Simulation summary

α-cristobalite-type SiO₂(101) with a surface NH₂ concentration of 4.9 × 10¹⁸ m⁻², C atom (in C6H18N3Zr; bonded to 3 H and N; one of 6 alike) of the adsorbed product of the step N-H* + Zr(NMe2)4 → N-Zr(NMe2)3* + HNMe2, surface concentration Γ = 0.61 nm⁻² by HSE06 ΔSCF on r2SCAN+rVV10 geometries (remark: not checked against measurements; one of several forms of this termination; the surface is metastable, as it has a lower form; the product may have lower forms) → shift in C 1s binding energy from C bonded to 3 H and N in gas-phase Zr(NMe2)4 (mean over 8 atoms) -1.16 eV
interstitial Si near the interface of Si4O5N2 on Si(001), 1.6 Å into the Si from interface 1, bonded to 1 N + 1 O + 1 Si at charge +2, bonded to 2 Si at charge -1, Fermi level at the VBM of Si, against Si by r²SCAN (remark: one site in one model; the defect moves or rebonds away from this site; not checked against measurements) → defect formation energy in charge state +1 2.99 eV, defect formation energy in charge state 0 2.01 eV
bare monoclinic ZrO2(-111), surface O atom (bonded to 2 Zr, and to W of the adsorbate; 0.1 Å below the adsorbate-free surface's top heavy atom) beside the adsorbed product of the step WF5* → WF4* + F* (earlier: WF6 dissociates at its bond to F), coverage 0.75 per nm² by HSE06 ΔSCF on r2SCAN+rVV10 geometries (remark: its lab check passed, but had no case like this; the product may have lower forms) → O 1s binding energy (referenced to the vacuum level of the adsorbate-free surface, calibrated to one measured line) 536.43 eV, EB(O 1s) − EB(substrate O 1s) 1.25 eV
β-silicon nitride, Rh dopant on a Si site, charge 0, spin 1/2, about Cs symmetry, nucleus: Si with 4 N at 1.71 to 1.72 Å, 3.11 Å from the atom with the most spin by DD-PBE0 on HSE06 geometries (remark: the isotropic part lacks core polarization) → Fermi-contact hyperfine coupling a for silicon-29 -10.1 MHz, b(²⁹Si) (A∥ = a + 2b) -1.74 MHz
clean GaN(10-10) surface, surface Ga atom (bonded to 3 N, and to O of the adsorbate; 0.1 Å below the adsorbate-free surface's top heavy atom; one of 5 alike) beside reacted W(CO)6 (split into C6O5W (on Ga and N) and O (on Ga)), surface concentration Γ = 1.01 nm⁻² by r2SCAN ΔSCF on r2SCAN+rVV10 geometries (remark: its lab check passed, but had no case like this; its calibration, in a metal, may not carry over; other products may be lower) → Ga 2p3/2 binding energy (referenced to the vacuum level of the adsorbate-free surface, calibrated to one measured line) 1122.07 eV
extra W atom in organosilicate glass (SiCOH) with one methyl group to three Si, defect charge +1, ensemble average over cells by r²SCAN (remark: the glass is a bond-switching model; charge or spin leaves the guest in some cells; an electronic state is unsure; a saddle is unconfirmed) → W Bader charge, transition-state configuration of migration 1.33 e, total magnetic moment at the transition state of migration 3.7 μB, distance between W and the closest neighboring atom in the activated state of migration 1.69 Å, E_strain of the glass (transition state of migration) 6.21 eV
clean W(110), ordered monolayer of C6H6O (R-OH → RO* + ½ H2, R = phenyl), 4.04 molecules/nm², 2 per cell by rev-vdW-DF2 (remark: not checked against measurements) → surface work function prior to functionalisation 5.07 eV
V_O + 2H defect complex in low-density amorphous InGaZnO₄ (4.75 g cm⁻³) by DD-PBE0 (remark: a learned potential made the glass; not checked against measurements) → std. dev. of the charge-state transition level ε(+2/0) over sites 0.18 eV, transition energy E(+2/0), standard deviation over sites, after any downhill jump in each charge state 0.18 eV